When a substrate-free film of 2 cation layers cut parallel to (0001) from a wurtzite-type GaN crystal (P63mc) (2×2 cell, with 1 × (N³⁻ added on the positive face and N³⁻ taken off on the negative face) per 35 Å² cell, faces named by its polarization as cut) is calculated with PBEsol on r2SCAN+rVV10 geometries (remark: not checked against measurements; the film left that phase as it relaxed, and what it became depends on the search; the phase may yet survive in DFT; rough, as the bare film leaves this phase), the reaction energy per pair of charges placed on the surfaces, relative to the clean slab (negative if favourable) is 4.240 eV.
When RuO4 adsorbed on a full inhibitor layer of CF3COOH (bound by CF3COOH → C2O2F3* + ½ H2; 6.3 per nm²) on clean Ru(0001) (1.57 nm² periodic slab model) is calculated with r2SCAN+rVV10 (remark: it binds more strongly between the inhibitors), the smallest separation between an Ru atom of the molecule and an F atom of an inhibitor is 3.43 Å, the height of the precursor Ru atom above the topmost heavy atom of the undisturbed layer is 2.7 Å and the sum of the Bader net atomic charges over the adsorbed molecule is 0.00 e.
We ran r2SCAN on r2SCAN+rVV10 geometries on a surface Ti atom (bonded to 8 Si, and to Cl of the adsorbate; level with the adsorbate-free surface's top heavy atom; one of 2 alike) beside reacted TiCl4 (split into Cl3Ti (on Si and Ti) and Cl (on Ti)) on pristine C54 TiSi2(001) (areal coverage of 0.64 per square nanometer) (remark: the thin slab distorts; the surface is metastable, as it has a lower form; other products may be lower) and found that its Bader charge on Ti in the ground state is 1.32 e, its net Bader charge of the core-ionized titanium atom, core-hole charge included is 0.92 e and its max–min spread in initial-state Ti 2p3/2 chemical shifts among like atoms is 0.07 eV.
When Ru(CH3NC(CH3)NCH2)(Me-amd) adsorbed on Al-terminated RuAl(100) (Me-amd: N,N'-dimethylacetamidinate) is calculated with rev-vdW-DF2 (remark: this method missed its lab check), the formation energy (reference phases: Ru(s), CH4(g), NH3(g), H2(g)) is 6.68 eV.
When solid Rh(C5Me5)(cod) (molecular crystal, P21/c symmetry, primitive-cell Z = 4, hypothetical structure with the Co analogue as template) is calculated with r2SCAN-D4//rev-vdW-DF2 (remark: the same calculation in rev-vdW-DF2 missed its lab check on differences between like compounds; melting and decomposition are ignored; this method overstates metal-organics' vapor pressures, on average over tenfold; a very soft mode may overstate the entropy and pressure), the log10 of the vapor pressure in Pa at 25 °C is -0.5, the log10 of the vapor pressure in Pa at 75 °C is 1.9, the log10 of the vapor pressure in Pa at 125 °C is 3.7, the log10 of the vapor pressure in Pa at 175 °C is 5.1 and the solid–vapour equilibrium temperature at 1 Torr is 353 K.
We ran a mean-field microkinetic model on RPBE//rev-vdW-DF2 (worse than guessing on published processes) on thermal ALD of Mo on Mo(110) using MoO2(acac)2 followed by N2O (doses: 10 Pa for 2 s then 100 Pa for 10 s, with 5 s purges, acac: acetylacetonate) (remark: this model missed its lab check; the model has no sink for the precursor's carbon, so any that stays limits growth; saturation is unsure, as dense layers rebuild the surface; no growth of Mo, with solid Mo4O11 favoured; that may be false, as this functional puts deposition too far uphill) and found that its net growth per cycle (GPC) of Mo at 300 °C is 0.00 atoms/nm² and its net growth per cycle (GPC) of Mo at 400 °C is 0.00 atoms/nm².
We ran r2SCAN ΔSCF on r2SCAN+rVV10 geometries on an F atom (bonded to C; one of 6 alike) of intact adsorbed hexafluoroacetylacetone (enol) on bare CoSi2(111), ending in a Si-Co-Si trilayer (coverage 0.91 per nm²) (remark: not checked against measurements) and found that its core-level F 1s binding-energy shift (relative to F bonded to C in gaseous Hhfac, 1.34 Å from its heavy neighbour, after adding the adsorbate-free surface's work function) is -2.04 eV, its initial-state part of the F 1s shift (relative to F bonded to C in gaseous Hhfac, 1.34 Å from its heavy neighbour, after adding the adsorbate-free surface's work function) is -0.20 eV and its final-state (screening) part of the F 1s shift (relative to F bonded to C in gaseous Hhfac, 1.34 Å from its heavy neighbour, after adding the adsorbate-free surface's work function) is -1.84 eV.
When a Zn atom (bonded to 4 O; 3.72 Å from the defect) at an O vacancy (charge 0; the missing O was bonded to 1 In, 1 Ga and 2 Zn; nearest metals In at 1.5 Å, Ga at 1.8 Å, Zn at 1.8 Å, Zn at 2.8 Å and Ga at 3.7 Å) in amorphous mixed oxide of indium, gallium and zinc in the atomic proportions 2:1:1 is calculated with r2SCAN meta-GGA (remark: such values missed their lab check; a learned potential made the glass), the ⁶⁷Zn quadrupolar coupling constant C_Q is 30.5 MHz and the quadrupole asymmetry parameter η is 0.05.
When an O atom (bonded to 1 In and 3 Zn; 3.60 Å from the defect) at interstitial H (charge -1; as H on metal; nearest metals Zn at 1.6 Å, Ga at 2.4 Å, Ga at 2.6 Å, Zn at 3.3 Å and Zn at 3.4 Å) in amorphous InGaZnO4 generated with a cooling rate of 270 K/ps is calculated with r2SCAN meta-GGA (remark: such values missed their lab check; a learned potential made the glass; usually not the lowest form at this charge; includes a lasting rearrangement of the glass), the C_Q (e²qQ/h) of ¹⁷O is 2.00 MHz and the quadrupole asymmetry parameter η is 0.82.
We ran r2SCAN-D4//ωB97X-D3(BJ) on the IrH + F⁻ channel of DEA to gaseous IrHF (remark: not checked against measurements; a ground state's spin is unsure) and found that its thermochemical threshold Eth(0 K) is 0.78 eV.
We ran r2SCAN+rVV10 on a free-standing (001) slab of tetragonal (P42/nmc) ZrO2 with 6 cation layers (indices for (a, b, c) = (3.6, 3.6, 5.2) Å, 1 HF(ads) per 26 Å² on each side) (remark: not checked against measurements; the film left that phase as it relaxed, and what it became depends on the search) and found that its mean surface M–(μ_2-F) bond distance is 2.13 Å, its average Bader charge of 2-fold coordinated surface F is -0.76 e, its mean surface M–(μ_2-O) bond distance is 1.99 Å, its average Bader charge of 2-fold coordinated surface O is -1.22 e, its mean surface M–(μ_3-O) bond distance is 2.15 Å and its average Bader charge of 3-fold coordinated surface O is -1.35 e.
When the electron-induced heterolytic cleavage CoClBr2 → CoClBr⁺ + Br⁻ in the gas phase is calculated with r2SCAN-D4//ωB97X-D3(BJ) (remark: not checked against measurements), the thermochemical threshold Eth(0 K) is 8.47 eV.
When a substitutional P impurity at the Si site neighboring a substitutional C impurity at the Si site (P_{Si}–C_{Si}) in alpha-quartz SiO2 [P3_221] (charge 0, spin 1/2, about C1 symmetry, nucleus: O with 2 Si at 1.60 Å, 2.89 Å from the atom with the most spin) is calculated with r2SCAN on HSE06 geometries (remark: this charge is never the stable one), the CQ(¹⁷O) is -5.29 MHz and the ∫(ρ↑ − ρ↓) dV over the atom's Voronoi cell is 0.027 electrons.
When interstitial H in zinc-blende AlAs [F-43m] (charge +1) is calculated with DFT (PBEsol) (remark: rough, as an atom is too loosely held to be harmonic), the H self-force constant along the softest principal axis is 0.2 eV/Å², the intermediate principal on-site spring constant k_mid of hydrogen is 0.3 eV/Å² and the largest eigenvalue of the on-site force-constant matrix of H is 15.0 eV/Å².
We ran ωB97X-D3(BJ) on the WF6 + SiCl3 → WF5 + SiCl3F TS (abstraction, gas phase) (reaction path with 2S+1 = 2) and found that its unsigned imaginary frequency νi is 478 1/cm, its W–Si distance for the extra bond between the two reactants is 3.66 Å, its Mayer bond order of the additional W–Si bond between the two reactants is 0.20, its total Hirshfeld charge of the reactant 1 fragment is -0.13 e and its net spin population (α − β) on the first reactant moiety is 0.38.
We ran DD-r2SCAN on an oxygen divacancy (V_{O}–V_{O}) in polar orthorhombic HfO2 [Pca2_1] (charge-state-specific ground-state geometry) (remark: not checked against measurements) and found that its relaxation volume for q = +1, EF at the VBM is -2.6 Å³ and its trace of the relaxation volume tensor for q = +1, EF at the CBM is -0.8 Å³.